Computed values

| Compound | Space group | Functional | Maximum phonon frequency [cm^-1] | Frequency of the highest longitudinal optical (LO) mode at the Γ point [cm^-1] | First moment of the normalized phonon density of states [cm^-1] | TD derived from the average phonon frequency [K] | Width of the largest phonon bandgap [cm^-1] | Zero-point energy [meV/atom] |
|---|---|---|---|---|---|---|---|---|
| Al3CrO6 | Pc, no. 7 | r2SCAN+U | 837 | 837 | 480 | 921 | 0 | 89.3 |